Crystal; Symmetry; System; Method; Remark; Result
F₃InLi; -; (001)-oriented slab, thickness: approx. 13 Å, indexing: ordered cell, substitution: Al for outermost In; hybrid DFT (HSE06); doubtful: this k-mesh is coarse for a metal; work function 4.66 eV
ordered PbS₀.₂Te₀.₈(010) surface; C2/m; film thickness 9.0 Å; BEEF-vdW; -; EA 3.94 eV
orthorhombic CaO₃V; -; -; DFT-PBEsol; -; average DOS within approximately ±0.4 eV of the Fermi level 0.362 states/eV per atom
Ga₂In₃P₂Sb₃(112̄0) surface; R3m; film thickness 4.3 Å; DFT (LDA); -; EA 3.79 eV
GeNiP₃(010) surface; Cc; film thickness 10.6 Å; hybrid DFT (HSE06); -; calculated band gap E_g 0.00 eV
YBiV2O8; I-4m2; (100) surface, 3.6 Å film; SOGGA; -; EA 3.69 eV
AgCl₆CsSn; P312; Cuᵢ⁰ center, simulation box of 27 atoms; DFT (r2SCAN); -; "total spin moment per cell 1 μB; maximum local spin moment 0.268 μB"
Au₂RhY; I4̄m2; -; PET-MAD-S 1.6 (machine-learned potential); -; bulk modulus 129 GPa
4H-PbI2; P63mc; Bi substituting for Pb, 12.5% Bi; r2SCAN+D3(BJ); doubtful: the moment doesn't fit the electron count, so bands are partly filled on this k-mesh; "total spin moment per cell 0.778 μB; maximum local spin moment 0.288 μB"
Co2Pd2Ni3; Imm2; -; DFT-PBEsol; -; lowest zone-center optical phonon frequency (negative if imaginary) 79.88 cm-1
Hf6VAs2; P-62m; (10-10) surface, 19.1 Å film; DFT (r2SCAN); -; surface energy σ 1.53 J m-2
AgAlLa₄(110) surface; P4/mmm; film thickness 10.9 Å; DFT (LDA); -; average DOS within approximately ±0.2 eV of the Fermi level 1.271 states/eV per atom